isolated slab with 10 metal-atom layers built from bulk ferroelectric Pca21 HfO2 in the (111) orientation, polar axis c, with 1 × (OH⁻ added on the positive face and H⁺ added on the negative face) per 45 Å² cell by r2SCAN+rVV10 (remark: not checked against measurements) => average bond distance in metal layer 1 counting from the positively polarised surface 2.135 angstrom, average bond distance in metal layer 2 counting from the positively polarised surface 2.131 angstrom, average bond distance in metal layer 3 counting from the positively polarised surface 2.132 angstrom, average bond distance in metal layer 4 counting from the positively polarised surface 2.131 angstrom, average bond distance in metal layer 5 counting from the positively polarised surface 2.131 angstrom, average bond distance in metal layer 6 counting from the positively polarised surface 2.131 angstrom